[r2SCAN meta-GGA] Zn5In (C2/m): nearest neighbours (Zn–Zn) = 2.56 Å, nearest neighbours (In–In) = 2.72 Å
[r2SCAN+U] CoRb4O4 (P42/nmc): nearest neighbours (Co–O) = 1.82 Å, nearest neighbours (Rb–O) = 2.89 Å
[r2SCAN meta-GGA] Cs2LiCuH4 (Fddd): nearest neighbours (Cu–H) = 1.66 Å, nearest neighbours (Li–H) = 1.88 Å, nearest neighbours (Cs–H) = 3.15 Å
[r2SCAN meta-GGA] TlSr2OsO6 (P1): nearest neighbours (Os–O) = 1.79 Å, nearest neighbours (Sr–O) = 2.42 Å, nearest neighbours (Tl–O) = 2.47 Å